First-principles data

r²SCAN run on amorphous InGaZnO4, In atom (bonded to 6 O; 2.80 Å from the defect) at interstitial H (charge -1; as a hydroxyl; nearest metals Ga at 2.7 Å, In at 2.8 Å, In at 2.8 Å, Zn at 2.9 Å and In at 2.9 Å) (remark: such values missed their lab check, which had only other elements; a learned potential made the glass; it may ionize in a larger cell; metals trap two of the electrons, and in HSE06 such forms are almost never as stable as charge +1) finished: indium-115 quadrupolar coupling C_Q = 151 MHz, asymmetry parameter of the nuclear quadrupole interaction = 0.65